Simulation summary

1. As-substituted ZnTe (F-43m, 3.12% As occupancy on the Te site, 5.6×10²⁰ cm⁻³), periodically repeated neutral impurity, at the pure host's r2SCAN+rVV10 lattice constants, SOC not included: LAK on r²SCAN geometries (remark: not checked against measurements) dopant scattering potential for holes (rms matrix element times cell volume, between states 0.52 Å⁻¹ apart and 0.21 eV from the band edge) 52 eV Å³
2. hexagonal SiC (4H, P6₃mc) containing 7.6×10²⁰ Cd atoms/cm³ in place of 1.56% of the C atoms, r2SCAN cell dimensions of the dopant-free crystal, periodic neutral dopants, h site 4-fold coordinated by Si, local point group 3m, spin-orbit effects excluded: r2SCAN (remark: not checked against measurements) dopant scattering potential for holes (rms matrix element times cell volume, between states 0.59 Å⁻¹ apart and 0.14 eV from the band edge) 95 eV Å³
3. AlSb (F-43m) with Zn on 3.12% of the Al sites (5.4×10²⁰ cm⁻³), periodic array of neutral dopants, at the undoped r2SCAN+rVV10 lattice, no spin-orbit coupling: r2SCAN (remark: not checked against measurements) dopant scattering potential for holes (rms matrix element times cell volume, between states 0.51 Å⁻¹ apart and 0.21 eV from the band edge) 62 eV Å³
4. γ-InSe (R3m) with P on 2% of the Se sites (3.4×10²⁰ cm⁻³), bulk layered crystal, periodic array of neutral dopants, site beside 3 In (in its layer's lower half, along z), at the undoped r2SCAN+rVV10 lattice, site symmetry 3m, no spin-orbit coupling: TASK on r²SCAN+rVV10 geometries (remark: not checked against measurements; another form is close in energy, and other methods may prefer it) dopant scattering potential for holes (rms matrix element times cell volume, between states 0.62 Å⁻¹ apart and 0.27 eV from the band edge) 260 eV Å³